r²SCAN+rVV10 gives rhombohedral VMn$_2$Bi$_3$ (#167) (remark: the magnetic order is undecided) a magnetic moment of 1.70 Bohr magnetons per atom.

HSE06 predicts that hexagonal GaVO$_3$ (#194) has a calculated electronic band gap of 2.80 eV.